Simulation summary

amorphous In-Ga-Zn-O (In:Ga:Zn = 2:1:3), O atom (bonded to 1 In, 1 Ga and 1 Zn; 2.69 Å from the defect) at an O vacancy (charge +2; the missing O was bonded to 3 In and 1 Zn; nearest metals In at 2.3 Å, In at 2.3 Å, In at 2.4 Å, Zn at 2.8 Å and Zn at 3.3 Å) by DFT-r2SCAN (remark: not checked against measurements; a learned potential made the glass; without the cell's charged background, about 0.2 eV higher per unit of positive charge; with the core hole its sign may differ) → initial-state O 1s binding-energy shift (relative to its element's mean in the defect-free film) 0.25 eV, initial-state O 1s binding-energy shift (relative to the same atom without the defect) 0.29 eV
Mo(110) slab with a p(2×1) array of O adatoms in threefold-coordinated hollows (½ monolayer), N atom (in C6H14N; bonded to 2 C, and to 2 Mo of the surface) of the adsorbed product of the step SiH3(NiPr2) → SiH3* + NiPr2*, coverage 0.89 × 10¹⁴ cm⁻² by RPBE ΔSCF on r2SCAN+rVV10 geometries (remark: its lab check passed, but had no case like this; the product may have lower forms) → core-level N 1s binding energy (from the Fermi level, calibrated to one measured line) 397.81 eV
a C vacancy with added 2 H near the interface of nitrided SiO2 on the polar faces of 4H-SiC, 3.8 Å into the 4H-SiC from interface 1, the Si face, (0001), of 4H-SiC against nitrided SiO2 by HISS (remark: one site in one model; not checked against measurements) → passivation reaction energy (negative if exothermic) exchanging atoms with H2 molecules (Fermi level at mid-gap of 4H-SiC) -0.39 eV
Mn diffusion along the Σ13 (431)[-111] symmetric tilt grain boundary in fcc Cu by DFT-PBEsol (remark: the same calculation in r2SCAN missed its lab check; may depend on the cell's width) → migration barrier of the Mn interstitial or interstitialcy (along [-111]) 1.75 eV, migration barrier of the Mn interstitial or interstitialcy (along [2-57]) 1.75 eV